DFT results

[r²SCAN] rocksalt ZrN, +1.2% biaxial strain in the (001) plane: product of resistivity and electron mean free path in the ab plane = 6.911 10⁻¹⁶ Ω m², out-of-plane (c-axis) ρλ product = 6.622 10⁻¹⁶ Ω m², total energy per atom referenced to zero strain = 6.514 meV per atom, average in-plane stress (tensile positive) = 6.848 GPa
[PBEsol] B2 ScAg [Pm3̄m, No. 221], +3% uniaxial strain along [001]: product of resistivity and electron mean free path in the ab plane = 10.34 10⁻¹⁶ Ω m², out-of-plane (c-axis) ρλ product = 9.262 10⁻¹⁶ Ω m², total energy per atom referenced to zero strain = 1.402 meV per atom, uniaxial stress (+ tensile, − compressive) = 1.117 GPa
[r²SCAN] NiAs-type SnCu, +1.2% biaxial strain in the (0001) plane: product of resistivity and electron mean free path in the ab plane = 8.681 10⁻¹⁶ Ω m², out-of-plane (c-axis) ρλ product = 10.39 10⁻¹⁶ Ω m², total energy per atom referenced to zero strain = 3.066 meV per atom, average in-plane stress (tensile positive) = 2.232 GPa
[PBE] B2 RuAl [Pm-3m], -1.5% biaxial strain in the (111) plane: product of resistivity and electron mean free path in the ab plane = 5.454 10⁻¹⁶ Ω m², out-of-plane (c-axis) ρλ product = 5.651 10⁻¹⁶ Ω m², total energy per atom referenced to zero strain = 8.261 meV per atom, average in-plane stress (tensile positive) = -6.564 GPa
[PBEsol] Ag, -0.75% biaxial strain in the (001) plane: product of resistivity and electron mean free path in the ab plane = 8.384 10⁻¹⁶ Ω m², out-of-plane (c-axis) ρλ product = 8.327 10⁻¹⁶ Ω m², total energy per atom referenced to zero strain = 0.037 meV per atom, average in-plane stress (tensile positive) = -0.561 GPa
[r²SCAN] body-centered cubic Li, -4.5% biaxial strain in the (001) plane: product of resistivity and electron mean free path in the ab plane = 9.655 10⁻¹⁶ Ω m², out-of-plane (c-axis) ρλ product = 9.712 10⁻¹⁶ Ω m², total energy per atom referenced to zero strain = 0.625 meV per atom, average in-plane stress (tensile positive) = 0.095 GPa
[LDA] beta-Sn [I4₁/amd, No. 141], at 1 GPa: product of resistivity and electron mean free path in the ab plane = 7.746 10⁻¹⁶ Ω m², out-of-plane (c-axis) ρλ product = 9.138 10⁻¹⁶ Ω m²
[PBEsol] PdTe2 [P-3m1], +2.4% biaxial strain in the (0001) plane: product of resistivity and electron mean free path in the ab plane = 11.84 10⁻¹⁶ Ω m², out-of-plane (c-axis) ρλ product = 15.21 10⁻¹⁶ Ω m², total energy per atom referenced to zero strain = 10.17 meV per atom, average in-plane stress (tensile positive) = 2.802 GPa